{"formula": "Tl2KRbBr2Cl2", "sg": "P2/m, No. 10", "xc": "GGA-PBEsol", "⟨ε∞⟩": 3.386, "directionally averaged long-wavelength refractive index": 1.840}
{"formula": "francium silver bismuth chloride (Fr2AgBiCl6)", "sg": "Fm-3m, No. 225", "xc": "r²SCAN+D3(BJ)-ATM", "static dielectric constant": 9.9}
{"formula": "HfSn2Te6", "sg": "P-3m1", "case": "+2% biaxial strain in the (0001) plane, other dimensions held", "xc": "LDA", "electronic density of states near the Fermi level (within about 0.2 eV) [states/eV per atom]": 0.386}
{"formula": "Cd2HgZnSe4", "sg": "Cm", "case": "+1.6% biaxial strain in the (001) plane", "xc": "rVV10", "computed energy gap [eV]": 0.00}
{"formula": "indium gallium oxide (InGaO3)", "sg": "Cmc2_1, No. 36", "case": "+0.75% [100] uniaxial strain", "xc": "HSE06+D3(BJ)", "computed direct band gap [eV]": 3.454, "total energy per atom referenced to zero strain [meV per atom]": 0.447, "σ_uniaxial (tensile > 0) [GPa]": 1.551, "expt.": "unstrained InGaO3 (β-Ga2O3 type, C2/m): band gap 3.3 eV (approximate)"}
{"formula": "CdZnSSe", "sg": "Cm, No. 8", "xc": "r²SCAN", "minimum distance from S to its nearest neighbors [Å]": 2.319, "largest S–ligand distance in the first coordination shell [Å]": 2.545}
{"formula": "intermetallic MgYCu2", "sg": "P4/mmm, No. 123", "xc": "HSE", "electronic density of states near the Fermi level (within about 0.2 eV) [states/eV per atom]": 0.508, "average electron speed at the Fermi level [10⁵ m/s]": 5.578}
{"formula": "TaRuCu4", "sg": "F-43m", "xc": "GGA-PBEsol", "cell volume per atom [A^3/atom]": 12.4}
{"formula": "ZnMn3S2Te2", "sg": "Pm, No. 6", "case": "strained +1.2% in shear between [001] and [010]", "xc": "HLE16", "largest single-site spin moment (m_max) [μ_B]": 4.574}
{"formula": "Al2Co2SiGe", "sg": "Imma, No. 74", "xc": "PBEsol+SOC", "remark": "doubtful: it includes the strain energy of another functional's geometry", "ΔH_mix relative to CoAlGe (P4/nmm) and CoAlSi (P4/nmm) [meV per atom]": 5.007}
{"formula": "lutetium indium selenide (LuInSe2)", "sg": "R3m, No. 160", "case": "biaxially strained by -0.5% in the (0001) plane", "xc": "PET-MAD-S 1.6 (machine-learned potential)", "lowest ω_opt(Γ) (< 0 if imaginary) [1/cm]": 42.07}
{"formula": "Hf3ZrC4", "sg": "P4/mmm", "xc": "SCAN", "cell volume per atom [A^3/atom]": 12.5}
{"formula": "Y2NO", "sg": "C2/m, No. 12", "xc": "GGA-PBEsol", "cell volume per atom [A^3/atom]": 13.9}
{"formula": "Ag2Au2Ca2Si3Ge", "sg": "C2, No. 5", "xc": "r²SCAN", "computed energy gap [eV]": 0.00}
{"formula": "magnesium cadmium oxide (MgCd2O3)", "sg": "P-3m1, No. 164", "xc": "GGA-PBEsol", "remark": "without LO-TO splitting", "highest optical phonon frequency at Γ [1/cm]": 496}
{"formula": "Ni4Sc2BCSi2", "sg": "Amm2, No. 38", "xc": "GGA-PBEsol", "elastic Debye temperature θD [K]": 574.0}